Simulation summary

Within r2SCAN, NaEr4Ge4(111) in Pnma, orthorhombic is found to have a surface formation energy of 1.16 J/m².

Within r2SCAN, Ca2Ti3O8(31-1) in C2/m, monoclinic is found to have a surface formation energy of 0.74 J/m².

Within r2SCAN, the (100) surface of GeSeS in P21/c is found to have a surface formation energy of 0.04 J/m².

Within PBEsol, Pd3AgBi(001) in P21/m, monoclinic is found to have a surface formation energy of 1.15 J/m².

Bi5S7(101) in C2/m, monoclinic was studied in r²SCAN+rVV10, where its surface formation energy equals 0.40 J/m².

Within r2SCAN, Sr2Mg16In(10-11) in R3m, rhombohedral is found to have a surface formation energy of 0.70 J/m².

Within r2SCAN, Tm2MgGe2(301) in P4/mbm, tetragonal is found to have a surface formation energy of 1.38 J/m².

Within r2SCAN, CsSmMnSe3(010) in Cmcm, orthorhombic is found to have a surface formation energy of 0.27 J/m².

InGa2Te3(20-1) in C2/m, monoclinic was studied in r²SCAN+rVV10, where its surface formation energy equals 0.27 J/m².

YZrB4(11-24) in P6/mmm, hexagonal was studied in r2SCAN, where its surface formation energy equals 2.58 J/m².

Within r2SCAN, the (211) surface of Fe6SiB2 in Immm is found to have a surface formation energy of 2.32 J/m².

VW2B4(017) in Immm, orthorhombic was studied in r2SCAN, where its surface formation energy equals 2.76 J/m².

K2La2Ti3O10(001) in I4/mmm, tetragonal was studied in r2SCAN, where its surface formation energy equals 0.22 J/m².

Within r2SCAN, the (0001) surface of SrZnGa in P63/mmc is found to have a surface formation energy of 0.79 J/m².

Hf3BeN(023) in Cmcm, orthorhombic was studied in r2SCAN, where its surface formation energy equals 2.21 J/m².

Within r2SCAN, BaAs8(001) in P-1, triclinic is found to have a surface formation energy of 0.47 J/m².